Simulation summary

Formula, Symmetry, System, Theory, Remark, Result
monoclinic Zr4Mo4SiGe3, Pm, -, DFT (PBEsol), -, bulk modulus 185 GPa
tetragonal Nb5Mo3, P4/mmm, -, PET-MAD-S 1.6 (machine-learned potential), -, bulk modulus 136 GPa
Fe2Al, P-3m1, -, revTPSS, -, net magnetic moment 1.48 μB/atom
tetragonal BaTa4O6, P4/mmm, -, DFT (LDA), -, density of states within about 0.4 eV of the Fermi level 0.215 states/eV per atom
orthorhombic LiCoCl3, Cmc21, spins alternating (001) planes, HSE06+D3(BJ), doubtful: it includes the strain energy of another functional's geometry, energy relative to the ferromagnetic start 0.19 meV per Co atom
rhombohedral Pb3CdSnTe5, R3m, +1.6% biaxial strain in the (0001) plane, TPSSh, -, computed band gap 0.95 eV
rhombohedral PdNiF6, R-3, spins up-down-up-down, hybrid DFT (HSE06), -, largest spin moment on one atom 1.753 μB; energy relative to the parallel start 1.163 meV per Ni atom
rhombohedral potassium hexafluorobismuthate (KBiF6), R-3, -, hybrid DFT (HSE06), -, formation energy -2.25 eV/atom
trigonal Na2LiMnH6, P-3m1, -, PET-OMat-S (machine-learned potential), without LO-TO splitting, highest zone-center phonon frequency 1701 cm-1
HfMo2S8, P-3m1, -, MVS, -, mean electron effective mass 0.73 m_e
monoclinic Mn2Co2Ni5, C2/m, -, MEAM (force field), without LO-TO splitting, highest zone-center phonon frequency 294 cm-1
rhombohedral Ga2Al3NP4, R3m, -, evGW0@r²SCAN, -, computed smallest direct gap 1.336 eV
orthorhombic V5W3Pd4, Imm2, -, TASK, -, computed band gap 0.00 eV
tetragonal CoPt2Ni3Si6, P4mm, +0.5% uniaxial strain along [110], DFT (r2SCAN), -, reflectance at 589 nm 51.13 %; refractive index at 589 nm 3.463; extinction coefficient at 589 nm 2.903; refractive index at 193 nm 2.014; extinction coefficient at 193 nm 2.481
monoclinic Al2Se3S2, Cm, -2% uniaxial strain along [010], hybrid DFT (HSE06), -, computed band gap 2.61 eV
triclinic C52H46O4, P-1, at 1 GPa, rVV10, without LO-TO splitting, highest zone-center phonon frequency 3179 cm-1